When the removal of one surface atom as Ag(g) on initially clean Ag(111) after adsorption of 6.9 H atoms per nm² (0.86 nm^2 surface supercell) is calculated with RPBE//r2SCAN+rVV10 (remark: not checked against measurements; an upper bound), the removal energy (at the easiest site found, with any ligands taken from the surface) is 2.46 eV. When the removal of one surface atom as NH3(g) on β-phase Si<sub>3</sub>N<sub>4</sub>(10-10) with 4.5 NH<sub>2</sub> and 4.5 NH per nm² and 6.0 HF per nm² adsorbed on it (1.32 nm^2 surface supercell) is calculated with RPBE//r2SCAN+rVV10 (remark: not checked against measurements; an upper bound), the removal energy (at the easiest site found, with any ligands taken from the surface) is 0.20 eV. When the removal of one surface atom as SiBr4(g) on bare buckled-dimer Si(100), p(2×2) cell, following HBr adsorption to 6.8 × 10¹⁴ molecules cm⁻² (1.18 nm^2 surface supercell) is calculated with rev-vdW-DF2//r2SCAN+rVV10 (remark: not checked against measurements; a rebuilt layer, which a real surface needn't reach; an upper bound), the removal energy (at the easiest site found, with any ligands taken from the surface) is 2.80 eV. We ran r2SCAN+rVV10 on the removal of one surface atom as CH4(g) on initially bare 4H-SiC(11-20) after adsorption of 18.6 H per nm² (1.07 nm^2 surface supercell) (remark: not checked against measurements; a rebuilt layer, which a real surface needn't reach; an upper bound) and found that its removal energy (at the easiest site found, with any ligands taken from the surface) is 3.68 eV.